Simulation summary

Sc4InN2S (No. 187); LAK; formation enthalpy: -1.6 eV atom⁻¹
chalcopyrite cadmium germanium phosphide, -1% (110) biaxial strain; HISS; computed direct gap Eg,dir: 2.180 eV; energy relative to the unstrained structure: 2.258 meV/atom; mean biaxial stress (tension positive): -1.646 GPa; vs measured: unstrained CdGeP2 (I-42d): band gap 1.8 eV
Be2SnGeBi2As2 (No. 5); PET-OMAD-S (machine-learned potential); bulk modulus B0: 54 GPa
MgCdZn2TeSe3 (Cm); MN15-L; computed band-gap energy: 1.9 eV
FrScSe2 (No. 194); SG4; stiffness matrix element C33: 91.81 GPa; stiffness matrix element C44: 25.88 GPa; Poisson's ratio (Hill): 0.251; aggregate compressional wave velocity VP: 3.495 km s⁻¹; S-wave velocity of the polycrystalline material: 2.017 km s⁻¹; Debye temperature from elastic wave velocities: 217.8 K
ordered AlAs0.8Sb0.2 (No. 82), +1.6% strain applied along the [001] axis; DD-RSH-CAM; computed band-gap energy: 1.9 eV
B19 MoIr, -3% strain applied along the [001] axis; r2SCAN; longest Ir–neighbour distance in the first coordination sphere: 2.775 Å; average transverse strain: 0.752 %
V2MoRe (No. 216), lattice parameters set to V2MoCr values; MACE-MPA-0 (machine-learned potential) (remark: without LO-TO splitting); ω_max(Γ): 326 cm^-1
alpha-tin monoxide, -2% strain applied along the [110] axis; r2SCAN+D3(BJ); density of states N(E) averaged over approximately EF ± 0.2 eV: 0.037 states/eV per atom; energy relative to the unstrained structure: 4.217 meV/atom; σ_uniaxial (tensile > 0): -3.951 GPa
SrAu2ZnGa (No. 119); r2SCAN+D3(BJ); density of states N(E) averaged over approximately EF ± 0.2 eV: 0.436 states/eV per atom
TeOF2 (No. 29); HSE06+D3(BJ); computed direct gap Eg,dir: 4.729 eV
InGaAlP3 (No. 44); DD-r2SCANH; computed direct gap Eg,dir: 2.464 eV
AlSiS3 (No. 162); rev-vdW-DF2; reciprocal of the direction-averaged inverse hole effective mass: 1.215 m_0
NaBaAgSnTeS3 (No. 1); PBEsol; reciprocal of the direction-averaged inverse hole effective mass: 0.892 m_0; Voigt–Reuss–Hill shear modulus: 12.30 GPa; Hill Young's modulus EH: 32.39 GPa; max. Γ phonon freq. (computed cell): 334.2 cm^-1; Poisson's ratio (Hill): 0.317; aggregate compressional wave velocity VP: 3.113 km s⁻¹
Hg3STe2 (No. 44); MS1; volume per atom: 32 Å3/atom
Zr2CN (No. 166); PBEsol; density of states N(E) averaged over approximately EF ± 0.2 eV: 0.254 states/eV per atom; average band velocity magnitude at EF: 8.208 10⁵ m/s; Voigt–Reuss–Hill shear modulus: 181.4 GPa; Hill Young's modulus EH: 439.0 GPa; stiffness matrix element C11: 490.5 GPa; stiffness matrix element C12: 126.5 GPa
Zn2SeTe (R3m), +3% biaxial strain in the (0001) plane; GLLB-SC; computed direct gap Eg,dir: 1.140 eV; vs measured: unstrained ZnSe0.5Te0.5 (alloy, F-43m): band gap 2.3 eV
BaMg3Se4 (No. 221); BLYP (remark: doubtful: it includes the strain energy of another functional's geometry); formation enthalpy: -1.3 eV atom⁻¹
SrRuRhP2 (No. 119); r2SCAN; electron-phonon resistivity at 300 K: 29 uOhm cm
InAl2PAs2 (No. 44), at a pressure of 1 GPa; PBEsol+D3(BJ); computed direct gap Eg,dir: 1.565 eV
Ge2O (No. 164); HSE06 (remark: without LO-TO splitting); ω_max(Γ): 239 cm^-1
ordered Ba0.5Sr0.5Ga2 (No. 216); HSE06; bulk modulus B0: 42 GPa
NiAlGe (No. 216); PBEsol; λep: 0.352; mean free path le of conduction electrons at 300 K: 13.22 nm
ReB2-type RuB2 (P63/mmc); PBEsol+DMFT; long-time d-shell moment in the paramagnet (maximum over sites): 0.108 Bohr magnetons; maximum instantaneous local moment of a d shell: 1.527 Bohr magnetons; QP mass enhancement: 1.109